Simulation summary

We ran r²SCAN on CaPdAs2 [Cmcm, no. 63] and found that its elastic stiffness C44 is 13.8 GPa, its elastic stiffness C55 is 11.3 GPa and its elastic stiffness C66 is 30.0 GPa. When Ba2CaBiO5 [Cmc21, no. 36] is calculated with r²SCAN, the interband contribution to ε2 at 3 eV is 0.73 and the interband contribution to ε2 at 5 eV is 2.7. When CsPH2 [Imm2] is calculated with r2SCAN+rVV10, the b-axis hole mass mh,b is 0.42 m_e, the hole effective mass along [100] is 1.2 m_e and the c-axis hole effective mass is 2.7 m_e. We ran r²SCAN on Zr5Ru4Ga [P4/mmm] and found that its calculated VBM–CBM gap is 0.00 eV.